First-principles data

* SrSc₂O₂ (No. 139): DFT-PBEsol calculated band gap 0.00 eV
* monoclinic gadolinium niobate: Boltzmann equation in the hybrid HSE06 relative weight of the Wigner coherence term in κ_lat at 300 K (BTE with the HSE06 hybrid functional) 9.56 %, HSE06-BTE average phonon linewidth normalized by frequency at 300 K 2.59 %